formula; space group; theory; bulk modulus in HSE06 [GPa]; shear modulus in HSE06 [GPa]; Young's modulus in HSE06 [GPa]
Al1 As1 S1 Zn1; R3m, rhombohedral; HSE; 73; 39; 99.7
Ag1 Sb1 Te1; Pnma, orthorhombic; HSE; 36.7; 12; 32